DFT results

compound  space group  case  theory  remark  result
diamond cubic elemental silicon  -  substitutional Cr, in its lowest form at each charge  DFT-r2SCAN  -  lowest principal value of the elastic dipole (positive if it expands the crystal) (charge -1, Fermi level at the valence band top) -1.3 eV; middle principal value of the elastic dipole (positive if it expands the crystal) (charge -1, Fermi level at the valence band top) -0.5 eV; highest principal value of the elastic dipole (positive if it expands the crystal) (charge -1, Fermi level at the valence band top) 7.5 eV
c-indium sesquioxide  -  O interstitial, in its lowest form at each charge  DFT-HSE06  not checked against measurements  lowest principal value of the elastic dipole (positive if it expands the crystal) (charge +2, Fermi level at the valence band top) 7.1 eV; middle principal value of the elastic dipole (positive if it expands the crystal) (charge +2, Fermi level at the valence band top) 12.3 eV; highest principal value of the elastic dipole (positive if it expands the crystal) (charge +2, Fermi level at the valence band top) 17.4 eV
monoclinic hafnium dioxide  P21/c  substitutional Hg on the Hf site, in its lowest form at each charge  DD-r2SCAN  the supercell may bias an open shell's anisotropy; not checked against measurements  lowest principal value of the elastic dipole (positive if it expands the crystal) (charge -1, Fermi level at the valence band top) 6.6 eV; middle principal value of the elastic dipole (positive if it expands the crystal) (charge -1, Fermi level at the valence band top) 12.2 eV; highest principal value of the elastic dipole (positive if it expands the crystal) (charge -1, Fermi level at the valence band top) 15.2 eV
monoclinic zirconium oxide  -  complex of an O interstitial and a H interstitial defect, in its lowest form at each charge  DFT-r2SCAN  not checked against measurements  lowest principal value of the elastic dipole (positive if it expands the crystal) (charge +1, Fermi level at the valence band top) 0.9 eV; middle principal value of the elastic dipole (positive if it expands the crystal) (charge +1, Fermi level at the valence band top) 4.0 eV; highest principal value of the elastic dipole (positive if it expands the crystal) (charge +1, Fermi level at the valence band top) 8.5 eV
hexagonal lanthanum(III) oxide  P-3m1  complex of a vacancy on the La sublattice and substitutional F on the O site, in its lowest form at each charge  DFT-HSE06  not checked against measurements  lowest principal value of the elastic dipole (positive if it expands the crystal) (charge -4, Fermi level at the valence band top) 7.7 eV; middle principal value of the elastic dipole (positive if it expands the crystal) (charge -4, Fermi level at the valence band top) 15.8 eV; highest principal value of the elastic dipole (positive if it expands the crystal) (charge -4, Fermi level at the valence band top) 17.0 eV
4H-carborundum  -  complex of a vacancy on the C sublattice and substitutional P on the Si site, in its lowest form at each charge  DFT-HSE06  not checked against measurements  lowest principal value of the elastic dipole (positive if it expands the crystal) (charge +1, Fermi level at the valence band top) -11.1 eV; middle principal value of the elastic dipole (positive if it expands the crystal) (charge +1, Fermi level at the valence band top) -11.1 eV; highest principal value of the elastic dipole (positive if it expands the crystal) (charge +1, Fermi level at the valence band top) 11.9 eV
wurtzite GaN  P63mc  Zr on Ga's site, in its lowest form at each charge  DD-r2SCAN  not checked against measurements  lowest principal value of the elastic dipole (positive if it expands the crystal) (charge +1, Fermi level at the valence band top) 5.7 eV; middle principal value of the elastic dipole (positive if it expands the crystal) (charge +1, Fermi level at the valence band top) 12.6 eV; highest principal value of the elastic dipole (positive if it expands the crystal) (charge +1, Fermi level at the valence band top) 12.6 eV
hcp cobalt metal  -  B interstitial defect, in the lowest form on its migration path  RPBE  this method missed its lab check  lowest principal value of the elastic dipole (positive if it expands the crystal) 9.9 eV; middle principal value of the elastic dipole (positive if it expands the crystal) 9.9 eV; highest principal value of the elastic dipole (positive if it expands the crystal) 10.5 eV
ordered Hf0.5Zr0.5O2  Pc  complex of a H interstitial defect and substitutional Si on the Hf site, an ordered alloy, in its lowest form at each charge  DFT-HSE06  not checked against measurements  lowest principal value of the elastic dipole (positive if it expands the crystal) (charge -1, Fermi level at the valence band top) 8.5 eV; middle principal value of the elastic dipole (positive if it expands the crystal) (charge -1, Fermi level at the valence band top) 9.3 eV; highest principal value of the elastic dipole (positive if it expands the crystal) (charge -1, Fermi level at the valence band top) 13.5 eV
cubic diamond (carbon)  -  substitutional Li, in its lowest form at each charge  DD-r2SCAN  the spin is unsure  lowest principal value of the elastic dipole (positive if it expands the crystal) (charge 0) 13.1 eV; middle principal value of the elastic dipole (positive if it expands the crystal) (charge 0) 18.5 eV; highest principal value of the elastic dipole (positive if it expands the crystal) (charge 0) 18.5 eV
alpha-aluminium oxide  -  complex of substitutional N on the O site and substitutional F on the O site, in its lowest form at each charge  DFT-HSE06  the pair may not be bound; not checked against measurements  lowest principal value of the elastic dipole (positive if it expands the crystal) (charge +2, Fermi level at the valence band top) 3.3 eV; middle principal value of the elastic dipole (positive if it expands the crystal) (charge +2, Fermi level at the valence band top) 5.4 eV; highest principal value of the elastic dipole (positive if it expands the crystal) (charge +2, Fermi level at the valence band top) 20.6 eV
MgO  Fm-3m  N on O's site next to a vacancy of O, in its lowest form at each charge  DD-r2SCAN  not checked against measurements  lowest principal value of the elastic dipole (positive if it expands the crystal) (charge +1, Fermi level at the valence band top) 5.7 eV; middle principal value of the elastic dipole (positive if it expands the crystal) (charge +1, Fermi level at the valence band top) 9.1 eV; highest principal value of the elastic dipole (positive if it expands the crystal) (charge +1, Fermi level at the valence band top) 9.7 eV